Formula  System  Method  Remark  Result
low-density non-crystalline InGaZnO4 (mass density 5.53 g/cm³)  In atom (neighbours O at 2.08, 2.09, 2.12, 2.14 and 2.19 Å; nearest metal Zn at 3.08 Å; 6.31 Å from the defect) at an O vacancy (charge +1; the missing O was bonded to 1 Ga and 2 Zn; nearest metals Ga at 1.8 Å, Zn at 1.9 Å, Zn at 2.2 Å, Zn at 3.2 Å and Zn at 3.5 Å)  r²SCAN  a learned potential made the glass; this form is never the stable one in HSE06  net s spin on the atom (in its PAW sphere) 0.003 electrons; net p spin on the atom (in its PAW sphere) 0.003 electrons; net d spin on the atom (in its PAW sphere) 0.001 electrons
a-In–Ga–Zn–O with cation ratio In:Ga:Zn = 5:1:6  In atom (neighbours O at 2.09, 2.19, 2.26 and 2.30 Å; nearest metal Zn at 2.90 Å; 1.79 Å from the defect) with the most spin in its sphere at an O vacancy holding one H (charge 0; as H on metal; the missing O was bonded to 2 In and 2 Zn; nearest metals In at 1.8 Å, In at 2.0 Å, In at 2.5 Å, Zn at 2.5 Å and Zn at 2.8 Å)  r²SCAN  a learned potential made the glass; it may ionize in a larger cell; this form is never the stable one in HSE06  net s spin on the atom (in its PAW sphere) 0.085 electrons; net p spin on the atom (in its PAW sphere) 0.054 electrons; net d spin on the atom (in its PAW sphere) 0.010 electrons
amorphous Ga-Zn mixed oxide with a molar Ga-to-Zn ratio of 1:1  Ga atom (neighbours O at 1.78, 1.83 and 1.87 Å; nearest metal Ga at 2.83 Å; 2.29 Å from the defect) at an O vacancy holding one H (charge 0; as H on metal; the missing O was bonded to 2 Ga and 1 Zn; nearest metals Zn at 1.9 Å, Ga at 1.9 Å, Ga at 2.3 Å, Zn at 3.3 Å and Ga at 3.3 Å)  r²SCAN  a learned potential made the glass; this form is never the stable one in HSE06  net s spin on the atom (in its PAW sphere) 0.027 electrons; net p spin on the atom (in its PAW sphere) 0.063 electrons; net d spin on the atom (in its PAW sphere) 0.017 electrons
amorphous In-Zn mixed oxide with a molar In-to-Zn ratio of 1:2  Zn atom (neighbours O at 1.96, 2.00, 2.00 and 2.02 Å; H at 1.76 Å; nearest metal Zn at 2.88 Å; 1.76 Å from the defect) at an O vacancy holding two H (charge +1; as two H on metals; the missing O was bonded to 2 In and 2 Zn; nearest metals Zn at 1.9 Å, In at 2.1 Å, In at 2.3 Å, Zn at 3.0 Å and Zn at 3.4 Å)  HSE06 on r2SCAN geometries  a learned potential made the glass; this form is never the stable one in HSE06  net s spin on the atom (in its PAW sphere) -0.008 electrons; net p spin on the atom (in its PAW sphere) 0.000 electrons; net d spin on the atom (in its PAW sphere) 0.065 electrons
amorphous Ga-Zn oxide (Ga:Zn = 5:1)  O atom (neighbours Ga at 1.86 Å (which has 4 O), Ga at 1.88 Å (4 O), Zn at 1.97 Å (4 O); H at 2.27 Å; 2.27 Å from the defect) at interstitial H (charge 0; as H on metal; nearest metals Zn at 1.8 Å, Zn at 2.3 Å, Ga at 2.5 Å, Ga at 2.9 Å and Ga at 3.1 Å)  HSE06 on r2SCAN geometries  a learned potential made the glass; this form is never the stable one in HSE06  net s spin on the atom (in its PAW sphere) 0.006 electrons; net p spin on the atom (in its PAW sphere) 0.091 electrons
a-In–Ga–Zn–O with cation ratio In:Ga:Zn = 1:3:6  Ga atom (neighbours O at 1.85, 1.88, 1.92 and 2.02 Å; H at 1.85 Å; nearest metal Zn at 2.86 Å; 1.85 Å from the defect) at an O vacancy holding one H (charge 0; as H on metal; the missing O was bonded to 1 In, 1 Ga and 2 Zn; nearest metals Zn at 1.7 Å, Zn at 1.9 Å, Ga at 2.2 Å, In at 2.3 Å and Zn at 2.8 Å)  LAK on r2SCAN geometries  a learned potential made the glass; it may ionize in a larger cell; this form is never the stable one in HSE06  net s spin on the atom (in its PAW sphere) 0.011 electrons; net p spin on the atom (in its PAW sphere) 0.019 electrons; net d spin on the atom (in its PAW sphere) 0.005 electrons
amorphous Ga-Zn mixed oxide with a molar Ga-to-Zn ratio of 1:5  O atom (neighbours Zn at 1.95 Å (which has 4 O), Zn at 2.00 Å (4 O), Zn at 2.02 Å (4 O), Zn at 2.11 Å (3 O); 2.23 Å from the defect) at an O vacancy (charge +1; the missing O was bonded to 4 Zn; nearest metals Zn at 1.8 Å, Zn at 2.1 Å, Zn at 2.3 Å, Zn at 2.5 Å and Zn at 3.4 Å)  r²SCAN  a learned potential made the glass; this form is never the stable one in HSE06  net s spin on the atom (in its PAW sphere) 0.007 electrons; net p spin on the atom (in its PAW sphere) 0.038 electrons
a-In–Ga–Zn–O with cation ratio In:Ga:Zn = 1:3:2  O atom (neighbours Ga at 1.82 Å (which has 3 O), Ga at 1.88 Å (5 O), Zn at 2.22 Å (5 O); 3.01 Å from the defect) at an O vacancy (charge +1; the missing O was bonded to 1 In and 2 Ga; nearest metals Ga at 1.8 Å, Ga at 1.9 Å, In at 2.7 Å, Zn at 3.4 Å and In at 3.5 Å)  HSE06 on r2SCAN geometries  a learned potential made the glass; this form is never the stable one in HSE06  net s spin on the atom (in its PAW sphere) 0.007 electrons; net p spin on the atom (in its PAW sphere) 0.058 electrons
amorphous Ga2O3 (a-Ga2O3)  O atom (neighbours Ga at 1.87 Å (which has 4 O), Ga at 1.90 Å (4 O), Ga at 2.13 Å (4 O); 2.45 Å from the defect) at an O vacancy (charge +1; the missing O was bonded to 3 Ga; nearest metals Ga at 1.8 Å, Ga at 1.9 Å, Ga at 2.6 Å, Ga at 3.1 Å and Ga at 3.5 Å)  HSE06 on r2SCAN geometries  a learned potential made the glass; this form is never the stable one in HSE06  net s spin on the atom (in its PAW sphere) 0.012 electrons; net p spin on the atom (in its PAW sphere) 0.045 electrons
amorphous Ga-Zn oxide (Ga:Zn = 1:2)  H atom (nearest O at 0.977 and 2.46 Å; its O has Ga at 1.91 Å (which has 4 O), Zn at 1.99 Å (4 O), Zn at 2.46 Å (5 O)) at interstitial H (charge 0; as a hydroxyl; nearest metals Ga at 2.4 Å, Zn at 2.5 Å, Ga at 2.6 Å, Zn at 2.7 Å and Zn at 2.8 Å)  HSE06 on r2SCAN geometries  a learned potential made the glass; this form is never the stable one in HSE06  net s spin on the atom (in its PAW sphere) -0.002 electrons
a-In–Ga–Zn–O with cation ratio In:Ga:Zn = 1:1:2  Zn atom (neighbours O at 1.87, 1.95, 2.02 and 2.11 Å; nearest metal Ga at 2.76 Å; 4.25 Å from the defect) at an O vacancy (charge +1; the missing O was bonded to 2 In and 1 Ga; nearest metals In at 2.1 Å, Ga at 2.5 Å, In at 2.6 Å, Zn at 3.1 Å and In at 4.0 Å)  HSE06 on r2SCAN geometries  a learned potential made the glass; this form is never the stable one in HSE06  net s spin on the atom (in its PAW sphere) 0.007 electrons; net p spin on the atom (in its PAW sphere) 0.006 electrons; net d spin on the atom (in its PAW sphere) 0.000 electrons
a-In–Ga–Zn–O with cation ratio In:Ga:Zn = 3:2:1  In atom (neighbours O at 2.08, 2.14, 2.16, 2.16 and 2.25 Å; nearest metal Zn at 3.07 Å; 4.17 Å from the defect) at an O vacancy holding one H (charge 0; as H on metal; the missing O was bonded to 1 In, 1 Ga and 1 Zn; nearest metals Zn at 1.9 Å, Ga at 1.9 Å, In at 2.2 Å, Ga at 3.3 Å and Ga at 3.8 Å)  HSE06 on r2SCAN geometries  a learned potential made the glass; this form is never the stable one in HSE06  net s spin on the atom (in its PAW sphere) 0.004 electrons; net p spin on the atom (in its PAW sphere) 0.002 electrons; net d spin on the atom (in its PAW sphere) 0.001 electrons